W4Mn3 [P6/mmm] by r2SCAN -> maximum ρλ over the transport axes 24.0 ×10⁻¹⁶ Ω m²